First-principles data

DFT-r2SCAN gives L12 TiRh3 a formation enthalpy of -0.68 eV per atom.
WC gives ordered TiFe2Al0.5Ga0.5 in P4/mmm, tetragonal (1 + 1 superlattice) a net magnetic moment μ of 0.13 Bohr magnetons per atom.